LC-ωPBE-D3(BJ)/SMD//B3LYP-D4 with no outer waters predicts that the substitution of N2H4 for H2O in aqueous [Zn(H2O)6]²⁺ to form [Zn(N2H4)(H2O)5]²⁺ (ligand, in any protonation state: hydrazine) (remark: the same calculation in ωB97M-V/SMD missed its lab check; the method's mean absolute error on like measurements is 8.8 log units) has a log K for binding at 25 °C of 4.3.
PBEsol on r2SCAN geometries gives Na_Zn at the inversion domain boundary with the IDB* structure on the (10-10) plane in ZnO (space group No. 186) (charge state -1) (remark: not checked against measurements) a ΔE_seg (site adjacent to the fault plane, nearest position, negative = segregation favored) of -0.095 eV.